First-principles data

* HfTiGeSi3 [C2]: PBEsol average DOS within approximately ±0.2 eV of the Fermi level 0.345 states/eV per atom
* MoReS₄ [No. 12]: PBE+D3(BJ) unit-cell edge length a 24.69 angstrom, length of lattice vector b 3.113 angstrom, unit-cell edge length c 5.447 angstrom, ρ_calc 6.672 g/cm3, mean nearest-neighbour distance 2.386 angstrom, conventional-cell β 102.6 °
* InGa₂Al₃P₆ [No. 8], gallium-site tin, 1 in 6: PBEsol (remark: doubtful) substitutional energy 1.57 eV
* PbS (112̄0) surface [No. 186], 8.2 Å film: LAK electron affinity χ 3.16 eV [lab value: PbS (Fm-3m): electron affinity 4.6 eV (300 K)]
* Ga₆P₃Sb₂As (100) surface [No. 5], 18.4 Å film: r2SCAN electron affinity χ 4.05 eV
* WMo₃TeS₄Se₃ [No. 6]: PET-OMAD-S (machine-learned potential) (remark: doubtful: it includes the strain energy of another functional's geometry) enthalpy of mixing ΔH_mix from the Pm end members WMo₃S₅Se₃ and WMo₃Te₅Se₃ 0.709 meV/atom
* gamma′-Ni₃Al: PBEsol mean atomic volume 10.9 Å3/atom
* FeSb2 [Pnnm], (001) surface, 4.7 Å film: PBEsol average DOS within approximately ±0.2 eV of the Fermi level 0.744 states/eV per atom, electron spin polarization in an energy window around EF -47.83 %, maximum local spin moment 1.934 Bohr magnetons
* Mo3Sb7 [Im-3m], Pb substituting for Sb (7-fold site), 1 in 28: r2SCAN (remark: doubtful: it includes the strain energy of another functional's geometry) substitutional energy 1.00 eV
* Mo₃CrN₄ (112̄0) surface [No. 187], 4.2 Å film: r2SCAN (remark: doubtful) vacuum work function 4.07 eV
* ZrGeTe4 [Cmc21], (110) surface, 11.5 Å film: r2SCAN electron affinity χ 4.22 eV
* HfTaC₂ [No. 166], carbon-site chlorine, 12.5% Cl: LDA average DOS within approximately ±0.4 eV of the Fermi level 0.214 states/eV per atom
* half-Heusler HfPtGe: HSE06 calculated min. direct gap 2.160 eV
* Mn₂SiGe (100) surface [No. 4], 9.1 Å film: PET-OMat-S (machine-learned potential) E_surf 1.44 J/m2
* In₃Ga₃AsP₄Sb [No. 6]: LDA calculated energy gap 0.00 eV
* rock salt NbC [No. 225]: r2SCAN calculated energy gap 0.00 eV [lab value: band gap 0 eV (NaCl type, a metal, no gap)]
* CuInGeSe₄ [No. 82], neutral copper-on-indium antisite, 35-atom cell, from the pure elements: r2SCAN defect formation enthalpy ΔHf 1.96 eV
* Hf₂CO [No. 166], neutral oxygen monovacancy, 28-atom cell, from the pure elements: PBE (remark: doubtful: it includes the strain energy of another functional's geometry) defect formation enthalpy ΔHf 4.38 eV
* TiIrO₄ (100) surface [No. 65], 12.8 Å film: rev-vdW-DF2+U (remark: doubtful: it includes the strain energy of another functional's geometry) E_surf 1.66 J/m2
* LiNiO₆I [No. 149]: PBE single-crystal elastic constant C33 67.53 GPa, single-crystal elastic constant C44 7.24 GPa, Poisson's ratio (Hill) 0.307
* GeBi₂Se₂Te₂ [No. 160], atomically thin sheet, 1 layer: rev-vdW-DF2 electron affinity χ 5.17 eV
* In₃PAs₂ [No. 44]: PBE (remark: doubtful: it includes the strain energy of another functional's geometry) enthalpy of formation -0.22 eV per atom
* Sn₂Pt₂S₇Se [No. 8]: LDA (remark: doubtful: it includes the strain energy of another functional's geometry) enthalpy of formation -0.52 eV per atom
* NaFeAs (100) surface [No. 129], 3.9 Å film: MACE-MPA-0 (machine-learned potential) E_surf 0.73 J/m2